Simulation summary

Calculations on SnSiGe (010) (Cm, no. 8) (4.2-Å-thick slab passivated with hydrogen) with r2SCAN meta-GGA (remark: doubtful: it includes the strain energy of another functional's geometry) yield a surface energy referenced to the bulk and molecular H2 of 0.281 J/m^2.
With DFT (PBEsol), we obtain for 2H-Ge (10-10) (3.5-Å-thick slab passivated with hydrogen) a surface energy referenced to the bulk and molecular H2 of 0.294 J/m^2.